We ran PW6B95-D3(BJ)//ωB97X-D3(BJ) on the gas-phase oxygen transfer MoOCl3 + CO → MoCl3 + CO2 (remark: the same calculation in ωB97M-V missed its lab check on activation energies) and found that its enthalpic barrier at 298 K from infinitely separated reactants along the doublet reaction path is 123.2 kJ mol⁻¹.
We ran PBE0-D3(BJ) on gaseous PbEt4 and found that its Pb-C internuclear separation (center-ligand) is 2.242 Å, its IAO atomic charge at the Pb center is 0.94 e and its Bader charge of the central Pb atom is 1.14 e.
We ran DFT (r2SCAN) on beta-Si3N4 (space group P63/m) and found that its smallest eigenvalue of the on-site force-constant matrix of Si is 33.6 eV/Å², its intermediate principal value of the onsite force-constant tensor Φ$_{ii}$ of the silicon atom is 36.5 eV/Å² and its on-site force constant of Si along the stiffest direction is 38.8 eV/Å².
We ran one-shot HSE06 on r2SCAN+rVV10 orbitals and geometries on a freestanding (011)-oriented HfO$_2$ thin film 8 cation layers thick, cut from the ferroelectric orthorhombic Pca2_1 phase (polar axis c, with 3 × (O added as a peroxide) on each face per 37 Å² cell) (remark: not checked against measurements; includes the effect of the field from its faces' net charge; rough, as the bare film leaves this phase) and found that its energy change on O$_2$ uptake by the bare film to form peroxide, per oxygen atom added (negative if favored) is 0.926 eV.
When the reaction Ga(NH3)* + NH3(g) → Ga(NH3)2* at a top Ga atom (originally bonded to 3 F and 2 O) on fluorinated β-Ga2O3(010), with 11.6 F per nm² (1.37 nm² cell) is calculated with HSE06-D3(BJ)//r2SCAN+rVV10 (remark: not checked against measurements; a state may be metastable; the surface is metastable, as it has a lower form), the energy change on ligand uptake is -0.33 eV.
When tetragonal (P42/nmc) HfO2 with Mn on 3.12% of the cation sites and compensating vacancies on 1.56% of the O sites (stress-free, one quasi-random Hf31MnO63 cell) is calculated with DFT (r2SCAN) (remark: the same calculation in r2SCAN+rVV10 missed its lab check; the tetragonal cell has distorted in this method), the ΔE relative to the polar Pca2_1 phase is 61.8 meV per formula unit.
We ran DFT (r2SCAN) on slip along [0001] on the (11$\bar{2}$0) plane of HfB$_2$ (space group P6/mmm, hexagonal) (between atomic planes 1.57 Å apart) (remark: not checked against measurements) and found that its unstable stacking fault energy γ$_{usf}$ with in-plane relaxation also allowed is 3468 mJ/m² and its normalized displacement at the GSFE curve maximum, with sideways relaxation also allowed is 0.37.
When the reaction [C6H6N]* + MoCl5 → Cl* + [C6H6N]MoCl4 at a full inhibitor layer of aniline (bound by aniline + OH* → C6H6N* + H2O; 2.7 per nm²), less one molecule per cell, on amorphous TiO2 with 4.1 OH per nm² (1.46 nm² cell) is calculated with HSE06-D3(BJ)//r2SCAN+rVV10 (remark: not checked against measurements; in the adsorbed product the ligand only bridges to the surface; one patch of a glass that a learned potential made), the E(adsorbed products) − E(separated reactants) is -2.00 eV.
We ran ωB97M-V/C-PCM//B3LYP-D4 on the aqueous cleavage of the In-P bond of InCl2(H2O)-PH2 (a cluster model of InP) by water (3 further explicit waters, in pure water, hydrolysis) (remark: this method missed its lab check; the metal has fewer neighbors than in many solids, so may react far more easily than its film; the metal may hold too few waters; ωB97M-V's barriers on metals are below measured ones) and found that its activation free energy at 25 °C (largest rise from the reactants or any earlier minimum) is 79.5 kJ mol⁻¹ and its log10 of the pseudo-first-order Eyring rate constant per bond in s⁻¹ at 25 °C in pure water is -1.1.
We ran optB88-vdW//r2SCAN+rVV10 on the reaction [C6H17N2Si]* + Ru(EtCp)2 → EtCp* + [C6H17N2Si]Ru(EtCp)* (Ru(EtCp)2 = bis(ethylcyclopentadienyl)ruthenium) at a full inhibitor layer of bis(dimethylamino)dimethylsilane (bound by SiMe2(NMe2)2 → SiC6H17N2* + ½ H2; 1.9 per nm²) on bare Ru(0001) (1.57 nm² cell) (remark: not checked against measurements; a structure isn't fully relaxed; from a constrained structure, not a true saddle) and found that its transition-state energy relative to the separated reactants is 3.88 eV and its activation energy E$_a$ referenced to the adsorbed state is 4.79 eV.
When monoclinic P21/c HfO$_2$ with 6.25% cation-site Mg doping and 3.12% of O sites vacant for charge compensation (clamped to the polar phase's (001) plane at 0% biaxial strain, in its own lowest orientation, one quasi-random Hf30Mg2O62 cell) is calculated with DFT (PBEsol) (remark: not checked against measurements), the computed bandgap (counting any defect levels) is 3.74 eV.
When a cluster of 3 molybdenum atoms on the (100) face of silicon (2×1 reconstruction), with one OH and one H coadsorbed on every dimer and all OH lined up on one side of the row (lowest form found, including any reaction with the surface) is calculated with r2SCAN+rVV10 (remark: this method missed its lab check; an atom lies within the surface; it reacts with the surface, and a lower structure may well be missing), the energy per atom above the bulk-metal reference is 2.11 eV and the mean adsorption energy per atom relative to free atoms (positive = exothermic) is 3.88 eV.
We ran DFT (r2SCAN) on the Σ51 (117)[1-10] symmetric tilt grain boundary in CsCl-type RuAl (remark: not checked against measurements) and found that its W$_{sep}$ is 3.79 J/m2.
When Ruddlesden-Popper Ba3Ti2O7 (stress-free, space group Fmm2, the ideal Ruddlesden-Popper cell's axes a ≤ b) is calculated with r2SCAN+rVV10 (remark: not checked against measurements), the mean angle subtended at a shared anion by adjacent octahedral cations is 175.1 ° and the max(abs(α − 90°), abs(β − 90°), abs(γ − 90°)) is 0.1 °.
When Hf(NO3)4 adsorbed on a full inhibitor layer of acetylacetone (enol) (bound by Hacac → C5H7O2* + ½ H2; 2.7 per nm²) on bare tungsten(110) (1.48 nm² cell) is calculated with r2SCAN+rVV10 (remark: not checked against measurements), the adsorption energy for molecular (undissociated) adsorption, negative if favorable is -0.83 eV.
We ran hybrid DFT (HSE06) on single hydrogen atom at an oxygen vacancy site in amorphous In-Ga-Zn oxide, cation ratio In:Ga:Zn = 2:1:2 (remark: a learned potential made the glass; not checked against measurements; in r2SCAN it would probably ionise first at some sites) and found that its std. dev. over sites of the lowest single-hop barrier, H from metal to hydroxyl, charge +1 is 0.30 eV.